1. Cs2TlF5 [P4/mmm, tetragonal]: DFT (r2SCAN) average volume per atom 24 Å3/atom